Crystal	Space group	System	Method	Calculated band gap [eV]
Pb₃CdSe₂S₂	R3m	2/2 SL	PBE0	1.48
Cs₂AgAuO₂	C2/m	1/1 SL	DFT-PBE	1.49
InAlGaN₃	Pmm2	2/2 SL	DFT-PBEsol	1.11
ordered SrZr₀.₅Ti₀.₅O₃	P4/mmm	1/1 SL	GLLB-SC	3.96
SbBiSeTe₂	-	freestanding sheet, parallel bilayer, Te-on-Te stacking	DFT-HSE06	0.89
Ga2SeS	-	sheet	DFT (LDA)	2.08
magnesium chloride (MgCl₂)	-	freestanding sheet, bilayer, parallel stacking, Cl above subsurface Cl	HSEsol	7.18
ordered In₀.₅Ga₀.₅S₀.₂₅Se₀.₇₅	P3m1	-	PBE+D3(BJ)	0.45
molybdenum ditelluride (MoTe₂)	-	freestanding sheet, double layer, interlayer rotation 180°, Te–Te eclipsed across the interface	DFT-r2SCAN	1.18
NbSSe	P-6m2	-	optB88-vdW	0.00
ordered K₀.₅Na₀.₅HO	Pm	-	DFT-r2SCAN	3.49
Mn₆AgZnC₂	P4/mmm	-	DFT-PBE	0.00